First-principles data

Ba3Ge5 (barium germanide) (Cmcm, no. 63)
functional: DFT (LDA)
formation energy per atom: -0.64 eV per atom

Ba9Zn4N (barium zinc nitride) (I4/m, no. 87)
functional: r2SCAN+rVV10
formation energy per atom: -0.21 eV per atom

Y2SnSe (Cmcm)
functional: DFT-r2SCAN
formation energy per atom: -1.43 eV per atom

ZnGeTeO6 (P312)
functional: DFT-r2SCAN
formation energy per atom: -1.43 eV per atom

1T-chromium diselenide
functional: optB86b-vdW
formation energy per atom: -0.46 eV per atom

AgZnInTe3 (Cm)
functional: HSEsol
formation energy per atom: -0.43 eV per atom

KNa2BN2 (I4/mmm, no. 139)
functional: r2SCAN+rVV10
formation energy per atom: -0.68 eV per atom

B2 nickel monoaluminide (Pm-3m, no. 221)
functional: DFT-r2SCAN
formation energy per atom: -0.68 eV per atom
experimental value: formation enthalpy = -120 kJ/mol (B2)

Ca3HfV12O32 (calcium hafnium vanadium oxide) (C2/m, no. 12)
functional: r2SCAN+U
formation energy per atom: -2.66 eV per atom

MgCu4In (F-43m)
functional: DFT-r2SCAN
formation energy per atom: -0.12 eV per atom

YSc3O6 (yttrium scandium oxide) (Ibca, no. 73)
functional: DFT-r2SCAN
formation energy per atom: -3.83 eV per atom

K2CdSnO4 (potassium cadmium tin oxide) (C2, no. 5)
functional: r2SCAN+rVV10
formation energy per atom: -1.65 eV per atom